Simulation summary

Q: What does LDA give for Cd2Fe3Si (space group R-3m) (+2.4% biaxial strain in the (0001) plane) (remark: doubtful)?
A: The strain energy per atom is 12.51 meV atom⁻¹.

Task: estimate the HSE06 result for Zr2Ni2Sn (space group Cmmm) (-0.75% isotropic strain within the (010) plane).
Answer: near-Fermi-level density of states (DOS, window half-width ≈ 0.2 eV) 0.433 states/eV per atom, strain energy per atom 1.550 meV atom⁻¹ and avg. in-plane stress (+ = tension) -1.933 GPa

Q: What does r²SCAN give for NbAl2Mn3 (space group P4/mmm) (on the lattice of HfAl2Mn3)?
A: The near-Fermi-level density of states (DOS, window half-width ≈ 0.2 eV) is 0.557 states/eV per atom, the spin polarization near EF is -9.21 % and the highest spin moment of any atom is 3.660 Bohr magnetons.

Task: estimate the HSE06+D3(BJ) result for MgTaVO2F8 (space group Cm).
Answer: computed Eg 4.25 eV

Q: What does r²SCAN give for HfTi2Au2NiAl3 (space group Amm2) (on the lattice of HfTi2Rh2NiAl3)?
A: The avg. NN distance rNN is 2.539 Å and the average nearest-neighbor distance at the 9-coordinate Au site is 2.718 Å.

Q: What does PET-OMat-S (machine-learned potential) give for Al2Sn2Se3S (space group Fmm2) (-1.5% uniaxial strain along [010]) (remark: without LO-TO splitting)?
A: The ω_max(Γ) is 428 cm⁻¹.

Q: What does LDA give for Pt5Sn (space group P-62m)?
A: The mean atomic volume is 15.6 Å^3/atom.

Task: estimate the r²SCAN result for FeP2 (space group I4/mcm).
Answer: heat of formation 0.10 eV per atom
In experiments on FeP2 (Pnnm), the formation enthalpy is -52.8 kcal/mol, or -0.763 eV/atom (298 K).

Q: What does SevenNet-l3i5 (machine-learned potential) give for MgNdCo2P2 (space group P-3m1)?
A: The frequency of the lowest Γ-point optical mode (negative values denote imaginary frequencies) is 94.75 cm⁻¹.

Q: What does LDA give for Hg5Se4Te (space group R3m) (-2.4% uniaxial strain along [0001])?
A: The mean atomic volume is 29.2 Å^3/atom.

Q: What does GGA-PBEsol give for AgYS2 (space group I41/amd)?
A: The heat of formation is -1.34 eV per atom.

Task: estimate the PET-MAD-S 1.6 (machine-learned potential) result for NaCu2VSe4 (space group P-42m).
Answer: heat of formation -0.74 eV per atom

Task: estimate the r2SCAN+rVV10 result for LaTiPt2Zn (space group I-4m2).
Answer: near-Fermi-level density of states (DOS, window half-width ≈ 0.2 eV) 1.003 states/eV per atom

Task: estimate the HSE06 result for CdAsP (space group I212121) (remark: doubtful: it includes the strain energy of another functional's geometry).
Answer: CdAs2–CdP2 mixing energy (I4122 endmembers as reference) 23.55 meV atom⁻¹

Q: What does PET-MAD-S 1.6 (machine-learned potential) give for AgCuAl4 (space group P4/mcc)?
A: The heat of formation is -0.02 eV per atom.

Q: What does PET-OMat-S+D3(BJ) (machine-learned potential) give for 1T-HfSe2 (-2% strain applied along the [0001] axis)?
A: The strain energy per atom is 1.696 meV atom⁻¹ and the longitudinal stress in uniaxial tension (+) or compression (−) is -1.151 GPa.